Simulation summary

[DFT (r2SCAN)] amorphous Sn-Zn-O (Sn:Zn = 2:1) (remark: a learned potential made the glass; not checked against measurements): mean bond length between Sn and O = 2.084 Å, mean bond length between Zn and O = 2.039 Å, average number of nearest neighbors per Sn atom = 5.83, average number of nearest neighbors per Zn atom = 4.41, average number of nearest neighbors per O atom = 3.21